Computed values

Boltzmann transport at a constant relaxation time (r²SCAN's bands fitted to HSE06's, with spin-orbit coupling) gives chalcopyrite CuBS₂ (temperature: 600, bands: hse06, doping: 21) a thermoelectric power for 10²¹ electrons/cm³ at 600 K assuming a constant relaxation time of -71 μV/K, an electron conductivity effective mass at n = 10²¹ cm⁻³ and 600 K of 0.50 m₀, a complexity factor N_v*K* for n-type doping of 10²¹ carriers/cm³ at 600 K of 3.8, a peak thermoelectric power factor (PF) for electrons at 600 K with a constant relaxation time of 10 fs of 27.2 μW/(cm K²), an n-type PF_max (best axis, 600 K, τ = 10 fs) of 34.8 μW/(cm K²) and a best-to-worst-axis S²σ ratio at 600 K, at the electron concentration that maximises the best-axis S²σ of 1.3.